First-principles data

PBEsol predicts that Ni<sub>4</sub>Zn in R-3m has a N(E) within ~0.2 eV of E<sub>F</sub> of 1.368 states/eV per atom, an electron spin polarization in an energy window around E<sub>F</sub> of -63.62 % and a maximum spin magnetic moment on a single atom of 0.627 μ_B.
HSE06 gives Cd<sub>2</sub>Zn<sub>4</sub>S<sub>3</sub>Se<sub>3</sub> in Cm a calculated band gap of 2.18 eV.
r²SCAN predicts that Nb<sub>4</sub>Pd<sub>5</sub>Pt in Amm2 has an average distance d<sub>avg</sub> from Pd to the 12 nearest atoms of 2.830 angstrom.
N12 predicts that vanadium on the Mo site (site 1 of 3) in WMo<sub>3</sub>SSe<sub>7</sub> in P3m1 (1 in 12) (remark: doubtful: the moment doesn't fit the electron count, so bands are partly filled on this k-mesh) has a net spin magnetization integrated over the cell of 0.750 μ_B and a maximum spin magnetic moment on a single atom of 0.287 μ_B.
r²SCAN gives a neutral O interstitial in CaNbSi2O7 in C2 (33-atom cell) a maximum displacement of a host atom from its unrelaxed position of 0.533 angstrom.
HSE06 predicts that CaYAuSn in F-43m has a N(E) within ~0.2 eV of E<sub>F</sub> of 0.286 states/eV per atom and an average electron speed at the Fermi level of 5.752 10⁵ m/s.
r²SCAN gives LaIrAl<sub>2</sub>(001) in Cmcm (7.3 Å film) a calculated band gap of 0.00 eV.
r²SCAN predicts that Nb<sub>3</sub>Ru<sub>4</sub>Cu(100) in I4/mmm (11.0 Å film) has a N(E) within ~0.2 eV of E<sub>F</sub> of 0.576 states/eV per atom.
r²SCAN predicts that Ti<sub>5</sub>C<sub>4</sub>O(010) in Immm (8.5 Å film) has an avg. NN distance r<sub>NN</sub> of 2.072 angstrom, a height difference between the highest and lowest nuclei in the film of 6.593 angstrom and a min. internuclear distance of 2.003 angstrom.
M06-SX predicts that Al2Ga2S2SeTe in Pm (remark: doubtful: it includes the strain energy of another functional's geometry) has an energy relative to the composition-weighted average of GaAlTeS and GaAlSeS in their P3m1 forms of 2.328 meV atom⁻¹.
HISS gives La<sub>3</sub>Ti<sub>2</sub>N<sub>6</sub>(101) in I4/mmm (11.6 Å film) a WF of 4.57 eV.
HSE06 predicts that the (100) surface of Ti2Ag in I4/mmm (5.8 Å film) (remark: doubtful: it includes the strain energy of another functional's geometry) has a γ<sub>surf</sub> of 1.97 J/m2.
MS-PBEl predicts that Pb on the Sb site in Zr<sub>6</sub>VSb<sub>2</sub> in P31m (1 in 6) has a N(E) within ~0.4 eV of E<sub>F</sub> of 0.873 states/eV per atom.
r²SCAN+D4 predicts that Bi<sub>5</sub>SbTe<sub>9</sub> in Cm has a conduction-band effective mass of 0.12 mₑ.
rev-vdW-DF2 predicts that α-HfSb<sub>2</sub>(010) (3.7 Å film) has a WF of 4.19 eV.
HSE06 gives Hg substituting for Tl in Tl3NbS4 in I-43m (8.33% Hg) a calculated max. energy gap near E<sub>F</sub> of 1.280 eV, a calculated energy separation between the highest filled and lowest empty states of 0.776 eV, a net spin magnetization integrated over the cell of 1 μ_B and a maximum spin magnetic moment on a single atom of 0.357 μ_B. In the lab, undoped Tl3NbS4 (I-43m) shows an optical gap of 2.5 eV (optical transmittance edge).